## Y5MgRu4 (P4/mmm)
r2SCAN meta-GGA results
states at the Fermi level per eV per atom of its element (Y 4d): 0.46
states at the Fermi level per eV per atom of its element (Ru 4d): 0.46

## ZnGaAl₂ (P4/mmm)
r2SCAN meta-GGA results
states at the Fermi level per eV per atom of its element (Zn 3d): 0.016
states at the Fermi level per eV per atom of its element (Ga 4s): 0.11
states at the Fermi level per eV per atom of its element (Ga 4p): 0.27
states at the Fermi level per eV per atom of its element (Al 3p): 0.25

## V₂W₂Mo₅ (P1̄)
r2SCAN meta-GGA results
states at the Fermi level per eV per atom of its element (V 3d): 0.56
states at the Fermi level per eV per atom of its element (W 5d): 0.31
states at the Fermi level per eV per atom of its element (Mo 4d): 0.36

## Ca₂LaCBi (P4/mmm)
r2SCAN+rVV10 results
states at the Fermi level per eV per atom of its element (Ca 3d): 0.15
states at the Fermi level per eV per atom of its element (La 5d): 0.34
states at the Fermi level per eV per atom of its element (La 4f): 0.13
states at the Fermi level per eV per atom of its element (C 2p): 0.65
states at the Fermi level per eV per atom of its element (Bi 6s): 0.004
states at the Fermi level per eV per atom of its element (Bi 6p): 0.035

## TiVB₄ (P6/mmm)
r2SCAN meta-GGA results
states at the Fermi level per eV per atom of its element (Ti 3d): 0.53
states at the Fermi level per eV per atom of its element (V 3d): 1.05
states at the Fermi level per eV per atom of its element (B 2p): 0.064

## Y8Te4SeS3 (R-3m)
r2SCAN+rVV10 results
states at the Fermi level per eV per atom of its element (Y 4d): 0.53
states at the Fermi level per eV per atom of its element (Te 5s): 0.004
states at the Fermi level per eV per atom of its element (Te 5p): 0.060
states at the Fermi level per eV per atom of its element (Se 4p): 0.027
states at the Fermi level per eV per atom of its element (S 3p): 0.025

## rock-salt NbC (Fm-3m)
r2SCAN meta-GGA results
states at the Fermi level per eV per atom of its element (Nb 4d): 0.51
states at the Fermi level per eV per atom of its element (C 2p): 0.16

## Sr3Zn2 (Immm)
r2SCAN meta-GGA results
states at the Fermi level per eV per atom of its element (Sr 4d): 1.01
states at the Fermi level per eV per atom of its element (Zn 3d): 0.005

## Ni₂RhZnN (P4/mmm)
r2SCAN meta-GGA results
states at the Fermi level per eV per atom of its element (Ni 3d): 0.88
states at the Fermi level per eV per atom of its element (Rh 4d): 1.09
states at the Fermi level per eV per atom of its element (Zn 3d): 0.003
states at the Fermi level per eV per atom of its element (N 2p): 0.53

## La₃Zn₈In₃ (Immm)
r2SCAN meta-GGA results
states at the Fermi level per eV per atom of its element (La 5d): 0.96
states at the Fermi level per eV per atom of its element (La 4f): 0.091
states at the Fermi level per eV per atom of its element (Zn 3d): 0.010
states at the Fermi level per eV per atom of its element (In 5s): 0.046
states at the Fermi level per eV per atom of its element (In 5p): 0.35

## Ti₅FeSn₃ (Pbcm)
r2SCAN meta-GGA results
states at the Fermi level per eV per atom of its element (Ti 3d): 0.93
states at the Fermi level per eV per atom of its element (Fe 3d): 0.43
states at the Fermi level per eV per atom of its element (Sn 5s): 0.005
states at the Fermi level per eV per atom of its element (Sn 5p): 0.089

## Ba₄Nb₃O₁₂ (P6₃mc)
r2SCAN meta-GGA results
states at the Fermi level per eV per atom of its element (Ba 5d): 0.028
states at the Fermi level per eV per atom of its element (Nb 4d): 0.003
states at the Fermi level per eV per atom of its element (O 2p): 0.53